Calculated properties

Crystal	Space group	System	Theory	Remark	Result
monoclinic Hg2In4O2S5Cl2	Pm, No. 6	-	Meep, on r²SCAN+rVV10 with the gap of HSE06	-	wire-grid polarization extinction ratio (PER) at 193 nm 46.5 dB; wire grid polariser transmission at 193 nm 27 %
cubic HgIn2S4	Fd-3m, No. 227	-	Meep, on r²SCAN+rVV10 with the gap of HSE06	-	wire-grid polarization extinction ratio (PER) at 193 nm 32.9 dB; wire grid polariser transmission at 193 nm 22 %
cubic Mn3InO6	Ia-3, No. 206	-	Meep, on r²SCAN with the gap of HSE06	-	wire-grid polarization extinction ratio (PER) at 193 nm 38.2 dB; wire grid polariser transmission at 193 nm 26 %
tetragonal Pd5GaI2	I4/mmm, No. 139	-	Meep, on r²SCAN	-	wire-grid polarization extinction ratio (PER) at 193 nm 26.5 dB; wire grid polariser transmission at 193 nm 28 %
cubic Pb2ScSbO6	Pa-3, No. 205	-	Meep, on r²SCAN with the gap of HSE06	-	wire-grid polarization extinction ratio (PER) at 193 nm 36.1 dB; wire grid polariser transmission at 193 nm 21 %
cubic Mg3N2	-	gap: HSE06, wavelength: 193, period: 100, width: 30, height: 150	an index that was given by hand	with an index that was given by hand	wire-grid polarization extinction ratio (PER) at 193 nm 46.7 dB; wire grid polariser transmission at 193 nm 28 %; Re(ñ) of the film at 193 nm 2.23; extinction coefficient κ of the film at a wavelength of 193 nm 1.12
cubic NaPb2IO6	Pa-3, No. 205	-	Meep, on r²SCAN with the gap of HSE06	-	wire-grid polarization extinction ratio (PER) at 193 nm 36.0 dB; wire grid polariser transmission at 193 nm 21 %
rhombohedral NaLiYScSeS3	R3m, No. 160	gap: G0W0, wavelength: 193, period: 100, width: 30, height: 150	Meep, on r²SCAN with the gap of G0W0@r²SCAN	-	wire-grid polarization extinction ratio (PER) at 193 nm 38.8 dB; wire grid polariser transmission at 193 nm 26 %
triclinic Hg2In4O2SeS4Cl2	P1, No. 1	-	Meep, on r²SCAN+rVV10 with the gap of HSE06	-	wire-grid polarization extinction ratio (PER) at 193 nm 36.0 dB; wire grid polariser transmission at 193 nm 28 %
trigonal KTaSb2O6	P-3m1, No. 164	-	Meep, on r²SCAN with the gap of HSE06	-	wire-grid polarization extinction ratio (PER) at 193 nm 31.3 dB; wire grid polariser transmission at 193 nm 29 %
rhombohedral Na2YScSe4	R-3m, No. 166	-	Meep, on r²SCAN with the gap of HSE06	-	wire-grid polarization extinction ratio (PER) at 193 nm 34.4 dB; wire grid polariser transmission at 193 nm 26 %
monoclinic Ni4TaNb3Sb4O24	P2, No. 3	-	Meep, on r²SCAN+U with the gap of HSE06	-	wire-grid polarization extinction ratio (PER) at 193 nm 46.0 dB; wire grid polariser transmission at 193 nm 28 %